DFT results

## Sc7Zr5 (space group Cm)
r²SCAN results
number of electrons outside the atoms per formula unit: 0.28

## Cs2Tl3InI6 (space group C2/m)
r2SCAN+rVV10 results
formation energy relative to the convex hull: 52 meV atom⁻¹
cohesive energy E_c: 2.66 eV per atom
crystal density: 5.24 g/cm^3
formation energy with SOC: -0.948 eV per atom

## TaTe2Br6 (space group P-1)
r2SCAN+rVV10 results
formation energy relative to the convex hull: 11 meV atom⁻¹
cohesive energy E_c: 3.22 eV per atom
crystal density: 5.19 g/cm^3
formation energy with SOC: -0.750 eV per atom

## Sn3GeBr8 (space group R-3m)
HSE06 results
calculated E_gap: 2.7 eV